{"formula": "a-TiO2-HfO2-Nb2O5-SiO2 (15 mol% HfO2, 9.6 mol% SiO2 and 7 mol% Nb2O5, balance TiO2)", "xc": "r2SCAN+rVV10", "remark": "a learned potential made the glass", "material density [g/cm^3]": 4.713, "elastic modulus [GPa]": 120.958, "average cation CN": 5.615, "average bond length [Å]": 1.956, "energy of formation from the elements [eV/atom]": -3.252}
{"formula": "Fe82B12Ga6 metallic glass", "xc": "r2SCAN", "remark": "a learned potential made the glass", "material density [g/cm^3]": 7.51}